Compound & Space group & Theory & Remark & Formation energy [eV/atom] & measured \\
\hline
Mg-Cd-Au-Zn compound Mg2CdAu3Zn2 & #71 & vdW-DF3-opt1 & - & -0.34 & - \\
Pd-Pt compound PdPt5 & #12 & DFT-PBEsol & - & -0.02 & - \\
Nb-Ir-Sn compound NbIrSn & #216 & MACE-MPA-0 (machine-learned potential) & - & -0.44 & - \\
gallium sesquitelluride & #11 & rev-vdW-DF2 & doubtful: it includes the strain energy of another functional's geometry & -0.20 & Ga2Te3 (F-43m): formation enthalpy -199 kJ/mol (298 K, calorimetry) \\
InGa5AlSb7 & R3m & hybrid DFT (HSE06) & - & -0.24 & - \\
B2Al2NAs3 & #5 & DFT (LDA) & doubtful: it includes the strain energy of another functional's geometry & -0.28 & - \\
magnesium molybdenum silicide MgMo2Si2 & #127 & optB88-vdW & - & -0.17 & - \\
kesterite copper cadmium germanium selenide & - & PET-OMat-S (machine-learned potential) & - & -0.33 & - \\
zinc diphosphide & #33 & DFT (LDA) & - & -0.26 & ZnP2 (tetragonal, P41212): formation enthalpy -101.7 kJ/mol (298 K) \\
magnesium zinc selenide Mg3Zn2Se5 & #119 & vdW-DF-cx & - & -1.00 & - \\
Ca2Cu2SbAs & P-6m2 & PET-OMAD-S (machine-learned potential) & - & -0.73 & - \\
In6PAs4Sb & #156 & DFT (r2SCAN) & - & -0.33 & - \\
sodium potassium gold arsenide NaKAuAs & #40 & hybrid DFT (HSE06) & - & -0.52 & - \\
Nb2MoS6 & Cm & optB88-vdW & doubtful: it includes the strain energy of another functional's geometry & -1.24 & - \\
lanthanum indium silicide La2InSi2 & #71 & vdW-DF-cx & - & -0.68 & - \\
Cd2Zn2S3Se & #160 & DFT-PBEsol & - & -0.68 & - \\
indium aluminum arsenide In3Al4As7 & #160 & DFT (r2SCAN) & - & -0.50 & - \\
V-Ni-Cu compound V2NiCu & #123 & MACE-MPA-0 (machine-learned potential) & - & -0.02 & - \\
titanium platinum tin silicide Ti3Pt3Sn2Si & #156 & SCAN+rVV10 & - & -1.14 & - \\
SnPbMg2SeTe3 & Pm & DFT (r2SCAN) & - & -0.73 & - \\
calcium bismuth bromide Ca2BiBr & #166 & RPA@r2SCAN & - & -1.44 & - \\
Hf2TiV3In2C2 & #69 & DFT (r2SCAN) & - & -0.42 & - \\
silver strontium phosphide Ag4SrP2 & #166 & PET-OMat-S (machine-learned potential) & - & -0.28 & - \\
CsZnSb & R3m & hybrid DFT (HSE06) & doubtful: it includes the strain energy of another functional's geometry & -0.41 & - \\
strontium palladium oxide SrPdO3 & #186 & MS1 & - & -1.63 & - \\
vanadium tungsten niobium silicide VW2NbSi8 & #123 & DFT (LDA) & - & -0.48 & - \\
TaNbPd2 & P4/mmm & DFT (r2SCAN) & - & -0.29 & - \\
Ta-Nb-Cd-Ag compound Ta3Nb3Cd3Ag & #38 & DFT (r2SCAN) & - & 0.13 & - \\
Na4OI2 & I4/mmm & DFT (r2SCAN) & - & -1.55 & - \\
TaCrSiC3 & P3m1 & hybrid DFT (HSE06) & - & 0.19 & - \\
Zn-Ag-In compound ZnAgIn & #129 & PET-OMat-S (machine-learned potential) & - & 0.01 & - \\
Na3LiH4Te4 & #1 & DFT (LDA) & doubtful: it includes the strain energy of another functional's geometry & -0.39 & - \\